Calculated properties

NbS (space group P-6m2), -0.75% uniaxial strain along [1-100] | HISS | density of states within about 0.2 eV of the Fermi level: 0.500 states/eV per atom | mean Fermi velocity: 7.260 10⁵ m/s | energy relative to the unstrained cell: 0.611 meV/atom | uniaxial stress, positive in tension: -1.861 GPa
cubic Pb2HfTiO6 (space group Fm-3m) | HISS | theoretical band gap: 4.16 eV
rhombohedral Ti3NiS6 (space group R-3), +1.6% biaxial strain in the (0001) plane | PBEsol | density of states within about 0.2 eV of the Fermi level: 0.368 states/eV per atom | energy relative to the unstrained cell: 4.452 meV/atom | mean in-plane stress, positive in tension: 2.916 GPa
monoclinic Na2AgBi3ZrS8 (space group C2/m) | r2SCAN | volume: 24.2 Å³ per atom